First-principles data

Within r2SCAN+rVV10, Cs2BaCl4 (cesium barium chloride) (Pbam, no. 55) is found to have a shortest Ba–Cl bond length of 3.01 Å and a shortest Cs–Cl bond length of 3.41 Å.

Within DFT-r2SCAN, Ho5Ru19P12 (P-62m) is found to have a shortest Ru–P bond length of 2.26 Å, a shortest Ho–P bond length of 2.96 Å and a shortest Ho–Ru bond length of 3.02 Å.

Pb2InBr5 (lead indium bromide) (P2_1/c, no. 14) was studied in r2SCAN+rVV10, where its shortest Pb–Br bond length equals 2.99 Å and its shortest In–Br bond length equals 3.21 Å.

Within DFT-r2SCAN, iron diboride (P6_3/mmc, no. 194) is found to have a distance between nearest boron atoms of 1.78 Å and a shortest Fe–B bond length of 2.05 Å.